Crystal	Case	Theory	Remark	Result
C diffusion along the Σ3 (111)[1-10] symmetric tilt grain boundary in bcc Ta	-	RPBE	the same calculation in r2SCAN missed its lab check	migration barrier of the interstitial C (along [1-10]) 2.19 eV; migration barrier of the interstitial C (along [11-2]) 2.19 eV
diffusive transport of carbon along the Σ5[001](310) symmetric tilt GB in tungsten (bcc)	-	GGA-PBEsol	the same calculation in r2SCAN missed its lab check	migration barrier of the interstitial C (along [001]) 2.00 eV; migration barrier of the interstitial C (along [1-30]) 2.00 eV
C diffusion along the coincidence interface of Ru(0001) with two sheets of graphene	lattice-matched at 13:16 surface cells with a 13.9° twist, mismatch strain of -1% and -1% taken up by graphene	RPBE+D4	the same calculation in r2SCAN missed its lab check; an idealized interface; its electronic state is unsure; its dispersion energy is unsure	migration barrier of the interstitial C (along [2-1-10]) 1.05 eV; migration barrier of the interstitial C (along [01-10]) 1.05 eV
diffusion of carbon atoms along the Σ9 coincidence-site-lattice symmetric tilt boundary (114)[1-10] in fcc rhodium	-	RPBE	the same calculation in r2SCAN missed its lab check	migration barrier of the interstitial C (along [1-10]) 0.77 eV; migration barrier of the interstitial C (along [22-1]) 1.79 eV
C diffusion along the Σ5 (001) twist grain boundary in fcc Cu	-	GGA-PBEsol	the same calculation in r2SCAN missed its lab check	migration barrier of the interstitial C (along [310]) 0.75 eV